DFT results

crystal	symmetry	case	method	remark	result
Hf2SnSe5Te	Cm	-	rVV10	-	density of states within about 0.4 eV of the Fermi level 0.300 states/eV per atom
Na2TeI6	R-3	-	PET-OMat-S+D3(BJ) (machine-learned potential)	-	shear modulus (Hill average) 6.52 GPa; Young's modulus (Hill average) 16.54 GPa; elastic constant C11 21.68 GPa; elastic constant C12 7.22 GPa; elastic constant C13 7.82 GPa; elastic constant C33 18.60 GPa
Ba2RaAl3Si3H3	R3	-	HSE06	-	onset of strong absorption (10 per μm) 1.809 eV; reflectance at 589 nm 37.28 %; refractive index at 589 nm 4.031; extinction coefficient at 589 nm 0.630; refractive index at 193 nm 1.184; extinction coefficient at 193 nm 2.084
Zr2Sn	P4/nmm	(100) facet, 8.1 Å film	HSE06	doubtful: it includes the strain energy of another functional's geometry	surface energy 1.83 J/m2
CaY3	-	thin (0001)-oriented layer, about 11 Å thick ({0001} on the underlying hexagonal axes), with Sr for the outermost Ca	LDA+SOC	-	work function 3.25 eV
TiCr3C2Si2	P3m1	N_C defect (next to 3 Cr and 3 Ti), 1 in 8	r²SCAN	doubtful: it includes the strain energy of another functional's geometry	substitution energy -1.37 eV
LiMgH3	R-3	(11-20) facet, 7.4 Å film	WC	doubtful: it includes the strain energy of another functional's geometry	surface energy 0.64 J/m2
CuCoNiO4	Imma	-	HISS	doubtful: a missing or small moment may come from starting with too little spin, or none	theoretical widest gap near the Fermi level 0.926 eV; theoretical gap between filled and empty levels 0.926 eV
KGeVCl6	P312	-	TASK	-	largest spin moment on one atom 2.314 μB
TaAlB	Cmcm	(001) surface, 7.7 Å film	HISS	-	work function 4.08 eV
Rb2CrF5	P4/mmm	neutral F vacancy (5-fold site), 32-atom cell	r²SCAN	-	mean outward shift of the defect site's first shell of neighbours -0.009 Å; largest shift of a host atom 0.180 Å
Ni3PtCu12	Im-3m	-	r²SCAN	-	density of states within about 0.4 eV of the Fermi level 0.626 states/eV per atom; energy of mixing from PtCu3 and NiCu3 in the Pm-3m structure 6.828 meV/atom